Formula, Space group, System, Method, Heat of solution of ytterbium on the titanium sublattice [eV], E_sol(Yb_Ti) at the solubility limit [eV], Yb_Ti defect relaxation volume ΔV_rel [Å^3]
titanium iridium silicide (TiIrSi), Pnma, dilute limit of Yb doping, r2SCAN, -0.97, 0.62, 7.8